Computed values

Crystal	System	Functional	Remark	Result
benzaldehyde adsorbed on α-cristobalite SiO2(101) with 2.4 OSiMe3 and 2.4 OH per nm²	coverage 0.61 per nm², intact	ωB97M-V//r2SCAN+rVV10	not checked against measurements; distant slab atoms move, so it may depend on the cell's size; one of several forms of this termination; at best metastable, as a reacted form is lower in r2SCAN+rVV10	binding energy to the surface (negative if bound) -0.84 eV
H₂S on Ge(100)-(2×1) with each dimer atom capped by a single H	coverage 0.78 per nm², intact	rev-vdW-DF2//r2SCAN+rVV10	not checked against measurements	binding energy to the surface (negative if bound) -0.20 eV
CF adsorbed on Ru(0001), with a quarter layer of O in hcp hollows (2×2)	coverage 0.99 per nm², intact	rev-vdW-DF2	not checked against measurements; at best metastable, as a reacted form is lower in r2SCAN+rVV10	binding energy to the surface (negative if bound) -4.92 eV
CH₃CH₂CH₂CH₃ on Rh(211)	-	rev-vdW-DF2	this method missed its lab check	ΔE_ads (negative for stable adsorption) -0.65 eV; E_f (vs. CH₄(g), H₂(g)) 1.30 eV
SiMe3(NHSiMe3) adsorbed on bare monoclinic HfO2(-111)	coverage 0.76 per nm², intact	ωB97M-V//r2SCAN+rVV10	not checked against measurements; at best metastable, as a reacted form is lower in r2SCAN+rVV10	binding energy to the surface (negative if bound) -1.65 eV
H₂O on Mo(321)	-	r2SCAN+rVV10//rev-vdW-DF2	the same calculation in rev-vdW-DF2 missed its lab check	ΔE_ads (negative for stable adsorption) -0.98 eV
O2 adsorbed on fluorinated monoclinic ZrO2(-111), with 18.0 F per nm²	coverage 0.75 per nm², intact	RPBE-D3//r2SCAN+rVV10	not checked against measurements; the surface is metastable, as it has a lower form	binding energy to the surface (negative if bound) -0.04 eV
AlMe3 adsorbed on amorphous Al2O3 with 7.2 OH per nm²	coverage 0.90 per nm², intact	RPBE-D3//r2SCAN+rVV10	not checked against measurements; one small patch, and a learned potential made the glass; counts from the monomer, though the vapour can be largely dimers; the surface is metastable, as it has a lower form; at best metastable, as a reacted form is lower in r2SCAN+rVV10; a bond of the surface opens	binding energy to the surface (negative if bound) -1.59 eV
Al(CH3)3 adsorbed on Al/Ir-terminated IrAl(110)	-	RPBE//rev-vdW-DF2	the same calculation in rev-vdW-DF2 missed its lab check; a bond is so stretched that an adsorbate may be little more than its pieces; some starts fell apart, so it may be short-lived	ΔE_ads (negative for stable adsorption) -0.77 eV; formation energy with Al(s), CH₄(g) and H₂(g) as reference states 1.33 eV
HfCl₄ adsorbate on β-phase Si₃N₄(0001) with 6.0 F and 6.0 NH per nm²	coverage 0.67 per nm², intact	ωB97M-V//r2SCAN+rVV10	not checked against measurements	binding energy to the surface (negative if bound) -0.72 eV
NF3 adsorbed on Si(111), with one H on each top Si atom	coverage 0.87 per nm², intact	r2SCAN+rVV10	not checked against measurements; at best metastable, as a reacted form is lower in r2SCAN+rVV10	binding energy to the surface (negative if bound) -0.14 eV
tmeda adsorbed on Co/Si-terminated CoSi(100) precovered with 15.4 Si per nm²	1.56 nm² cell, tmeda: tetramethylethylenediamine	r2SCAN+rVV10//rev-vdW-DF2	the same calculation in rev-vdW-DF2 missed its lab check on clean surfaces; the surface itself rearranges; an adsorbed state may be short-lived; the layer is metastable; the slab's lower magnetic state isn't used	ΔE_ads (negative for stable adsorption) -1.35 eV
AlMe2Cl adsorbed on Pt(111), with a quarter layer of O in fcc hollows (2×2)	coverage 0.94 per nm², intact	vdW-DF2	not checked against measurements; counts from the monomer, though the vapour can be largely dimers; at best metastable, as a reacted form is lower in r2SCAN+rVV10	binding energy to the surface (negative if bound) -1.39 eV
Ti(NMe2)4 adsorbed on bare Ir(111)	coverage 0.98 per nm², intact	r2SCAN+rVV10	this method missed its lab check	binding energy to the surface (negative if bound) -3.65 eV
SiMe3(NMe2) adsorbed on TiN(111), with a full layer of O in the places of the next N	coverage 1.08 per nm², intact	rev-vdW-DF2	not checked against measurements; an idealized termination; a bond of the surface opens	binding energy to the surface (negative if bound) -1.15 eV
SiH2Cl2 adsorbed on hydroxylated wurtzite ZnO(10-10), with 3.0 terminal OH, 3.0 bridging OH and 3.0 H2O per nm²	coverage 0.75 per nm², intact	rev-vdW-DF2//r2SCAN+rVV10	not checked against measurements; at best metastable, as a reacted form is lower in r2SCAN+rVV10	binding energy to the surface (negative if bound) -0.81 eV
Ni(PF₃)₄* on Ni/Si-terminated NiSi(111)	-	RPBE//rev-vdW-DF2	the same calculation in rev-vdW-DF2 missed its lab check	ΔE_ads (negative for stable adsorption) 0.25 eV; formation energy taking Ni(s), HF(g), PH₃(g) and H₂(g) as the reference states -5.26 eV
(2,4-dimethylpentadienyl)(ethylcyclopentadienyl)ruthenium adsorbed on hydroxylated anatase TiO2(001), with 4.7 terminal OH per nm²	coverage 0.78 per nm², intact	r2SCAN+rVV10	not checked against measurements; the real surface's reconstruction is left out	binding energy to the surface (negative if bound) -1.15 eV